Computed values

When Be2Ge2As3P in C2 is calculated with r²SCAN, the distance to the convex hull is 3 meV atom⁻¹, the cohesive energy of the solid is 3.68 eV/atom and the volumetric mass density is 4.54 g cm⁻³. We ran r²SCAN + spin-orbit coupling on conduction-band electrons in Al(OH)2Cl·2H2O in C2/c and found that its Seebeck coefficient α for a doping density of 1e+18/cm³ at 600 K is -491 μV K⁻¹, its Seebeck coefficient α for a doping density of 1e+19/cm³ at 600 K is -296 μV K⁻¹ and its Seebeck coefficient α for a doping density of 1e+20/cm³ at 600 K is -122 μV K⁻¹. When MnPt7 intermetallic in Fm-3m is calculated with r²SCAN, the maximum phonon wavenumber is 203 cm-1, the ⟨ωph⟩ is 126 cm-1, the Debye temperature from the mean lattice vibrational frequency is 242 K, the maximum phonon gap is 0 cm-1, the zero-point energy (ZPE) is 23.4 meV atom⁻¹ and the specific heat at constant volume at 298 K is 0.136 J/g·K. We ran r²SCAN on Ca3FeN3 in P63/m (at 300 K) and found that its frequency at 50% cumulative lattice thermal conductivity for 100 nm grains is 99 cm-1 and its frequency at 90% cumulative lattice thermal conductivity for 100 nm grains is 211 cm-1. When conduction-band electrons in barium yttrium copper selenide (BaYCuSe3) in Cmcm is calculated with HSE06 + spin-orbit coupling, the Seebeck coefficient α for a doping density of 1e+18/cm³ at 600 K is -509 μV K⁻¹, the Seebeck coefficient α for a doping density of 1e+19/cm³ at 600 K is -313 μV K⁻¹ and the Seebeck coefficient α for a doping density of 1e+20/cm³ at 600 K is -135 μV K⁻¹. We ran r²SCAN + spin-orbit coupling on conduction-band electrons in gold gallium oxide (AuGaO2) in R-3m (remark: The undoped crystal's own electrons and holes change the coefficient by 10 μV/K or more up to 10¹⁸ per cm³ at 300 K, up to 10¹⁹ at 600 K and up to 10²⁰ at 900 K, and the second set's often at heavier doping and lower temperature too. Those values, of which some even have their sign reversed, hang on the gap, and on giving electrons and holes the same relaxation time. r2SCAN usually makes a gap too narrow. HSE06 gives these bands a gap of 0.94 eV) and found that its Seebeck coefficient α for a doping density of 1e+18/cm³ at 900 K is 43 μV K⁻¹, its Seebeck coefficient α for a doping density of 1e+19/cm³ at 900 K is 14 μV K⁻¹ and its Seebeck coefficient α for a doping density of 1e+20/cm³ at 900 K is -116 μV K⁻¹. When magnesium zinc nitride (Mg2ZnN2) in I4/mmm (at a temperature of 300 K) is calculated with r²SCAN, the phonon thermal conductivity in the a direction inside one 100 nm grain is 10 W/(m·K), the lattice contribution to the thermal conductivity along b within one grain of size 100 nm is 10 W/(m·K) and the κL along c in a single 100 nm grain is 12 W/(m·K). When low-temperature GeS2 in Fdd2 is calculated with r²SCAN+rVV10 and r²SCAN, the strongest infrared line wavenumber is 366 cm-1, the highest infrared intensity among the vibrational modes is 166 km/mol, the total intensity of the IR-active modes is 785 km/mol and the highest polar longitudinal optical phonon frequency is 442 cm-1. We ran HSE on BaSO4 in Cmcm and found that its high-frequency dielectric constant ε∞ is 2.40, its RI is 1.55, its Δn is 0.051, its normal-incidence reflectance below the band gap is 0.046 and its electronic part of the polarisability (αel) is 7.75 Å³ per formula unit. In the lab, BaSO4 (baryte, Pnma) shows a refractive index of 1.648 (at 589.3 nm). In the lab, BaSO4 (barytes, Pnma) shows a size of the birefringence of 0.012 (at 589 nm, gamma minus alpha). We ran r²SCAN and HSE06 on β-Gd2Mo3O12 in P-42_1m and found that its highest polar longitudinal optical phonon frequency is 1003 cm-1. When erbium rhodium silicide (Er2Rh3Si) in R-3m is calculated with r²SCAN, the maximum phonon wavenumber is 379 cm-1, the ⟨ωph⟩ is 152 cm-1, the Debye temperature from the mean lattice vibrational frequency is 291 K, the maximum phonon gap is 79 cm-1, the zero-point energy (ZPE) is 28.2 meV atom⁻¹ and the specific heat at constant volume at 298 K is 0.211 J/g·K. When Sc3P2Te in P6_3/mmc is calculated with r²SCAN, the superconducting transition temperature for μ* = 0.10 is 0.00 K and the superconducting transition temperature for μ* = 0.16 is 0.00 K. We ran r²SCAN on MgCuAl2 in Cmcm and found that its phonon energy at which the cumulative resistivity at 77 K reaches 50% of its total is 16 meV. When In 3d5/2 core-level photoemission in calcium indium oxide (Ca6In2O) in Fm-3m is calculated with HSE, the Fermi-level-referenced binding energy (BE) is 440.30 eV. When magnesium cadmium zinc telluride (MgCd2ZnTe4) in I-4 is calculated with r²SCAN + spin-orbit coupling, the Sa (undoped, 900 K) is -545 μV K⁻¹ and the undoped thermopower at 900 K with ∇T along c is -526 μV K⁻¹. When holes in Ca2GaAlO5 in Ima2 is calculated with HSE06 + spin-orbit coupling, the maximum power factor divided by relaxation time at 300 K is 8.2 ×10¹⁰ W/(m K² s), the maximum power factor divided by relaxation time at 600 K is 16 ×10¹⁰ W/(m K² s) and the maximum power factor divided by relaxation time at 900 K is 24 ×10¹⁰ W/(m K² s). We ran PBEsol on HSE06 bands on holes in Mg2PN3 in Cmc21 and found that its total DOS mass md* at T = 300 K is 2.4 mₑ, its effective density of states (300 K) is 9.2 ×10¹⁹ per cm³, its modelled thermoelectric power at 1 × 10¹⁸ carriers/cm³ and 300 K is 550 μV K⁻¹, its highest model-predicted power factor (PF) at 300 K is 10 μW/(cm K²), its high-frequency dielectric constant ε∞ is 3.80 and its static relative permittivity is 9.3. We ran r²SCAN on Ag2GeTeO6 in R3 and found that its vib. free energy (50 K) is 64 meV atom⁻¹, its vib. free energy (100 K) is 61 meV atom⁻¹, its vib. free energy (200 K) is 48 meV atom⁻¹, its vib. free energy (298 K) is 28 meV atom⁻¹, its vib. free energy (600 K) is -69 meV atom⁻¹ and its vib. free energy (1000 K) is -254 meV atom⁻¹. When potassium sodium selenide (KNaSe) in Pnma (at a temperature of 300 K) is calculated with r²SCAN+rVV10, the κ_lat (a axis) is 1.6 W/(m·K), the κph ∥ b is 2.1 W/(m·K) and the lattice thermal conductivity κl in the c direction is 1.7 W/(m·K). We ran r²SCAN+U on CrZrTaO6 in P42nm (at 300 K) and found that its third- to second-order force ratio F3/F2 in percent at classical thermal displacements is 14, its 100 × τ_4ph⁻¹/τ_total⁻¹ for heat-carrying modes is 7 and its tunnelling contribution as a percentage of thermal conductivity is 5. We ran r²SCAN+U on spiroffite (Mn2Te3O8) (at a temperature of 300 K) and found that its frequency at 50% cumulative lattice thermal conductivity for 100 nm grains is 44 cm-1 and its frequency at 90% cumulative lattice thermal conductivity for 100 nm grains is 253 cm-1. We ran r²SCAN on monoclinic Lu2O3 and found that its mean on-site force constant Φii of Lu is 258 N/m and its mean on-site force constant Φii of O is 181 N/m. We ran r²SCAN on titanium tin oxide (Ti3Sn7O20) in Cmmm and found that its centre wavenumber of the strongest Raman band is 432 cm-1, its percentage contribution of the strongest mode to the total integrated Raman intensity is 21, its differential Raman cross section per unit volume of the strongest line is 100 ×10⁻⁹ per cm per sr, its spectrally integrated Raman efficiency (all bands) is 480 ×10⁻⁹ per cm per sr and its average electronic dielectric constant is 4.79. When LiMgPO4 in Pnma (at a temperature of 300 K) is calculated with r²SCAN, the κ_lat (a axis) is 4.3 W/(m·K), the κph ∥ b is 6.3 W/(m·K) and the lattice thermal conductivity κl in the c direction is 5.7 W/(m·K). Measurements on it find a thermal conductivity of 7.1 W/(m K) (ceramic, sintered at 950 °C) and a thermal conductivity of 7.1 W/(m K) (ceramic, tape sintered at 950 C).